Compound	Space group	System	Method	Result
FeMnNi₂	#47	(001) in-plane biaxial strain of +2%	GGA-PBE	net magnetization 0.00 μB per atom
Al₄SSeTe₂	#6	(100) in-plane biaxial strain of -0.5%	TASK	calculated E_gap 2.41 eV